gas-phase protolysis Ru(Me-amd)2(CO)2 + HCOOH → Ru(Me-amd)(HCOO)(CO)2 + HMe-amd, HMe-amd: N,N'-dimethylacetamidine, Me-amd: N,N'-dimethylacetamidinate by PBE0-D3(BJ)//ωB97X-D3(BJ) (remark: the same calculation in ωB97M-V missed its lab check on activation energies; the saddle lies below the separated products) => Δ‡H at 298 K (singlet PES, referenced to separated reactants) 8.7 kJ mol⁻¹
OH-functionalized amorphous SiO2 at 4.1 OH/nm², etch step (*O)3SiF + CF4(g) → (*O)2SiF2 + *OCF3 (CF4 breaking the Si-O back bond), at the Si that starts bonded to F at 1.58, O at 1.60, O at 1.61 and O at 1.63 Å, whose 1.63 Å bond breaks, 1.45 nm² cell by HSE06-D3(BJ)//r2SCAN+rVV10 with a ωB97M-V cluster correction (remark: r2SCAN+rVV10 missed its lab check on barriers; one patch of a glass that a learned potential made; one site of one small amorphous model; the reference surface relaxed to a lower form; the surface is metastable, as it has a lower form) => activation energy from the adsorbed state 3.19 eV, transition-state energy relative to the separated reactants 2.92 eV, back-reaction barrier 4.30 eV, ΔE‡_overall (maximum of Ej − Ei with state j after state i) 3.19 eV
wurtzite ZnO alloyed with Cd at 25% of the cation sites, (0001) film at -3% biaxial strain, one quasi-random Zn36Cd12O48 cell by PBEsol (remark: not checked against measurements) => unit-cell dimension a 3.221 angstrom, c-axis length 5.501 angstrom
monoclinic gallium oxide, substitutional N on the O site paired with substitutional Zn on the Ga site, charge +3, at a 4-fold site of Ga and a 3-fold site of O, C1 but nearly Cs symmetry by RPBE at r2SCAN's lattice => average N–O bond length over 2 bonds to the defect N 1.388 angstrom
the gas-phase dissociative electron attachment e⁻ + W(CO)5(PMe3) → W(CO)4(PMe3)⁻ + CO by B2GP-PLYP-D3(BJ)//ωB97X-D3(BJ) (remark: not checked against measurements) => thermodynamic threshold (T = 0 K) 0.54 eV
polar orthorhombic hafnium oxide (Pca2_1), substitutional Mg on the Hf site, net spin 1 μB at charge -1 and 0 μB at charge -2 by r2SCAN (remark: one charge is never the lowest (negative U); this method missed its lab check) => ε(2-/-) − Ev 0.44 eV, Ec − ε(2-/-) 4.50 eV
bare InP(110), etch step (*F)(*P)(*PF)2InF2 → the surface without it + InF3(g) (InF3 leaving; once the site has reacted with 3 F2), 1.47 nm² cell by HSE06-D3(BJ)//r2SCAN+rVV10 (remark: not checked against measurements; it's only for a move to another site; other bonds change too) => reaction energy excluding product desorption 0.47 eV
pristine Co(0001), surface Co atom (bonded to H and 9 Co, and to C of the adsorbate; level with the adsorbate-free surface's top heavy atom) beside intact adsorbed CoCp2, coverage 1.19 per nm² by PBEsol ΔSCF on r2SCAN+rVV10 geometries (remark: its lab check passed, but had no case like this; partly dissociated, with a bond stretched by over 18%; at best metastable, as a reacted form is lower; about the mean of a spin-split line) => Co 2p3/2 core-level shift with respect to the substrate line -0.13 eV
tetragonal rutile tin dioxide, substitutional Mn on the Sn site, charge 0, spin 3/2, about D2h symmetry, nucleus: O with 3 Sn at 2.05 to 2.07 Å, 3.8 Å from the atom with the most spin, mean of 4 alike by HSE06 => oxygen-17 hyperfine interaction tensor eigenvalue closest to zero -0.86 MHz, intermediate-magnitude principal value of the ¹⁷O hyperfine tensor -1.03 MHz, ¹⁷O A-tensor eigenvalue of largest magnitude -1.83 MHz, core contribution to the ¹⁷O Fermi contact term 0.13 MHz
tetragonal N3Ta4 (I4/mmm), interstitial vanadium diffusion, vacancy-ordered rock-salt structure by PBEsol on r2SCAN geometries (remark: not checked against measurements) => 3D migration barrier 2.83 eV, highest saddle-point energy along the V diffusion path relative to bulk V 8.87 eV
interstitial oxygen near the SiO2/Si(110) heterointerface, 1.2 Å into the Si from interface 2, bonded to 2 Si at charge 0, bonded to 2 Si at charge -2 by HISS (remark: one site in one model; a metastable level in HSE06; its rebonding leaves an atom further out short of a bond; a charge may be bound only by the small cell; the same calculation in HSE06 missed its lab check) => (-1/-2) charge transition level above the Si VBM 1.31 eV
2H-CdSe (P6₃mc) with I substituting for 1.39% of the Se, 2.4×10²⁰ cm⁻³, periodic array of neutral dopants, at the undoped r2SCAN+rVV10 lattice by r2SCAN (remark: the same calculation in HSE06 missed its lab check) => relative shift in the optical (conductivity) effective mass caused by the spin–orbit interaction (undoped host, rigid-band model, matched electron concentration) 0.0 %
HfC (Fm-3m), interstitial B, under 1 bar each of B2H6 and H2, if no compound forms by RPBE on rescaled r2SCAN geometries (remark: not checked against measurements) => log₁₀ solubility of B (B/host atomic ratio) at 100 °C -31.7, log₁₀ solubility of B (B/host atomic ratio) at 400 °C -15.1, log₁₀ solubility of B (B/host atomic ratio) at 800 °C -7.3
indium arsenide, substitutional La on the In site, neutral by r2SCAN => La-As bond length (4 nearest As atoms) 2.89 angstrom
amorphous Ga-Zn-O with Ga:Zn = 5:1, O atom (bonded to 2 Ga and 1 Zn; 3.22 Å from the defect) at an O vacancy with one H 3.9 Å away (charge +1; as H on metal; the missing O was bonded to 3 Ga; the metals nearest to the vacant site are Ga at 1.8 Å, Ga at 2.1 Å, Ga at 2.4 Å, Ga at 2.9 Å and Ga at 3.2 Å) by r2SCAN (remark: such values missed their lab check; a learned potential made the glass) => nuclear quadrupole coupling constant C_Q of ¹⁷O 2.81 MHz, η (EFG) 0.53
gaseous MnCp(CO)(CNMe), name: carbonyl(cyclopentadienyl)(methyl isocyanide)manganese by binary-encounter-Bethe (BEB) theory on G0W0 levels//ωB97X-D3(BJ) (remark: not checked against measurements; a ground state's spin is unsure) => Maxwellian electron-impact ionization rate coefficient at Te = 2 eV 1.8e-15 m³/s, Maxwellian electron-impact ionization rate coefficient at Te = 3 eV 9.3e-15 m³/s, Maxwellian electron-impact ionization rate coefficient at Te = 5 eV 4.5e-14 m³/s, Maxwellian electron-impact ionization rate coefficient at Te = 10 eV 2e-13 m³/s
a-In2O3, O atom (bonded to 4 In; to 3 In without the defect; 2.72 Å from the defect) at an O vacancy (charge +2; the missing O was bonded to 4 In; nearest metals In at 2.3 Å, In at 2.5 Å, In at 2.5 Å, In at 2.7 Å and In at 3.7 Å) by r2SCAN (remark: not checked against measurements; a learned potential made the glass; without the cell's charged background, about 0.2 eV higher per unit of positive charge; with the core hole its sign may differ) => initial-state oxygen 1s core-electron binding energy minus its mean value in the film without defects 0.14 eV, O 1s binding energy shift in the initial-state approximation, relative to the same atom without the defect 0.49 eV
amorphous Ga-Zn oxide (Ga:Zn = 1:2), O atom (bonded to 4 Zn; 2.80 Å from the defect) at an O vacancy (charge 0; the missing O was bonded to 1 Ga and 3 Zn; nearest metals Zn at 1.4 Å, Zn at 1.8 Å, Zn at 1.8 Å, Ga at 3.2 Å and Zn at 3.2 Å) by r2SCAN (remark: such values missed their lab check; a learned potential made the glass; includes a lasting rearrangement of the glass) => nuclear quadrupole coupling constant C_Q of ¹⁷O 1.66 MHz, η (EFG) 0.64
Hf0.5Zr0.5O2:(Mg,Nb) in the polar Pca2₁ phase, on 6.25% and 12.5% of cation sites respectively, stress-free, one quasi-random Hf13Zr13Nb4Mg2O64 cell by r2SCAN+rVV10 => ECN(Mg) 6.2, average bond distance of Mg to its bonded neighbors 2.146 angstrom, ECN(O) 3.3, average bond distance of O to its bonded neighbors 2.117 angstrom
O vacancy defect near the interface of an amorphous Al2O3 film with a β-Ga2O3(-201) substrate, 1.0 Å into the amorphous Al2O3 from interface 2 by HSE06 (remark: one site in one model; a metastable level; this method missed its lab check) => (+1/0) trap energy level above the β-Ga2O3 valence band (ET − EV) 4.03 eV
silicon, substitutional Au dopant paired with a substitutional Sn dopant, charge +1, spin 1, about C3v symmetry, nucleus: Si with 3 Si at 2.34 to 2.37 Å and 1 Sn at 2.54 Å, 4.24 Å from the atom with the most spin, mean of 3 alike by HSE06 (remark: the ground state is unsure; the isotropic part lacks core polarization) => isotropic ²⁹Si hyperfine parameter A_iso -2.48 MHz, ²⁹Si anisotropic hyperfine parameter b (with A∥ = a + 2b) -1.62 MHz
reaction MoH2Cp2* → MoH2(cyclo[CCHCHCHCH])(Cp)* + H* on Si-terminated tetragonal MoSi2(112) precovered with 3.6 N(CH3)2 per nm², 1.65 nm² cell by rev-vdW-DF2 (remark: this method missed its lab check on clean surfaces' barriers) => transition-state energy relative to the adsorbed reactant 1.38 eV, transition-state level on the energy profile, with the gas-phase reactant as zero 0.90 eV
m-zirconia, substitutional Al on the Zr site paired with an interstitial F atom, charge -1, spin 1/2, about C1 symmetry, nucleus: Zr with 8 O at 2.05 to 2.36 Å, 2.23 Å from the atom with the most spin by HSE06 (remark: this charge is never the stable one) => CQ(⁹¹Zr) 24.6 MHz, quadrupole asymmetry parameter 0.66, atomic spin population (Voronoi partitioning) -0.015 electrons, site-projected net spin of s character (PAW sphere) -0.003 electrons, p-projected spin magnetization within the atom's PAW sphere -0.001 electrons, integrated d spin density inside the atomic PAW sphere -0.011 electrons
gas-phase ligand exchange Mo((CH3)3CN)2(N(CH3)2)2 + SiH2Cl2 → MoH((CH3)3CN)2(N(CH3)2) + SiHCl2N(CH3)2 by transition-state theory with Eckart tunneling on ωB97M-V//ωB97X-D3(BJ) (remark: not checked against measurements; overstated, as the saddle lies below the reactants) => log10 of the per-collision reaction probability at 100 °C in the high-pressure limit -7.9, log10 of the per-collision reaction probability at 200 °C in the high-pressure limit -7.9, log10 of the per-collision reaction probability at 300 °C in the high-pressure limit -7.9, log10 of the per-collision reaction probability at 400 °C in the high-pressure limit -7.9
gaseous CrO2(NEtMe)2, name: bis(ethylmethylamido)dioxochromium by G0W0@ωB97X-D3(BJ)//ωB97X-D3(BJ) (remark: not checked against measurements) => vertical ionization energy from occupied level 25 (counted from the HOMO, degenerate levels as one) 28.0 eV
H interstitial in an amorphous In-Mg mixed oxide (In:Mg = 5:1 by moles of metal), 145-atom sample no. 6, Fermi level at the conduction band minimum, against ½H2 by HSE06 (remark: a learned potential made the glass; not checked against measurements; the trap may ionise in a larger cell; includes a lasting rearrangement of the glass) => ΔEf of OH adjacent to two trapped electrons at its lowest-energy site (q = -1) 0.40 eV
pristine Ir(111), Si atom (bonded to 2 Cl, and to 3 Ir of the surface) of intact adsorbed SiCl2, coverage 0.98 per nm² by RPBE ΔSCF on r2SCAN+rVV10 geometries (remark: not checked against measurements; at best metastable, as a reacted form is lower) => Si 2p3/2 BE shift from Si with 2 bonded Cl neighbors in SiCl2 vapor (WF of the adsorbate-free surface added) -3.28 eV
protonolysis reaction MoBr4 + (CH3)2NNH2 → Mo(CH3N(CH3)NH)Br3 + HBr in the gas phase by ωB97M-V//ωB97X-D3(BJ) (remark: this method missed its lab check on activation energies) => transition-state enthalpy relative to the separated reactants at 298 K for the triplet pathway -22.3 kJ mol⁻¹
hexagonal wurtzite-phase CdSe, space group P6₃mc (No. 186), with I on 6.25% of the Se sites (1.1×10^21 cm^-3), periodic array of neutral dopants, at the undoped r2SCAN+rVV10 lattice, no spin-orbit coupling by LAK on r2SCAN geometries (remark: not checked against measurements) => Fermi energy above the conduction band edge for jellium doping of the pure host to the same electron density 1.422 eV
one CH4 molecule on freestanding 1H-MoS2 monolayer with a one-ring vacancy cluster of three Mo and three S atomic columns, chemisorbed by r2SCAN+rVV10 (remark: one such state, which may not be the lowest) => maximum atomic displacement in the sheet 0.11 angstrom, total magnetization 0.00 μ_B, size of the largest atomic magnetic moment antiparallel to the main moment, integrated over its PAW sphere 0.60 μ_B, maximum atomic magnetic moment, absolute value integrated over the PAW sphere 0.60 μ_B
rutile (titanium dioxide), substitutional Ga on the Ti site paired with substitutional Ga on the Ti site, charge -1, spin 1/2, about C2 symmetry, nucleus: Ti with 6 O at 1.82 to 2.16 Å, 2.16 Å from the atom with the most spin by r2SCAN on HSE06 geometries (remark: this charge is never the stable one; in a test radical the isotropic part was over 25% off the all-electron value) => ⁴⁷Ti isotropic hyperfine coupling constant 3.44 MHz, ⁴⁷Ti anisotropic hyperfine coupling b (A∥ = a + 2b) -0.20 MHz
oxidative insertion of Ru(dmbd)(CO)2 into SiH2Cl2 affording Ru(SiH2Cl)(dmbd)Cl(CO)2 in the gas phase, dmbd: 2,3-dimethylbutadiene by ωB97M-V//ωB97X-D3(BJ) (remark: this method missed its lab check on transition metals' reaction enthalpies) => enthalpy of reaction at 298 K -76.7 kJ mol⁻¹, free enthalpy of reaction ΔrG at 100 °C and 1 bar -6.9 kJ mol⁻¹, free enthalpy of reaction ΔrG at 200 °C and 1 bar 11.7 kJ mol⁻¹, free enthalpy of reaction ΔrG at 300 °C and 1 bar 30.1 kJ mol⁻¹, free enthalpy of reaction ΔrG at 400 °C and 1 bar 48.2 kJ mol⁻¹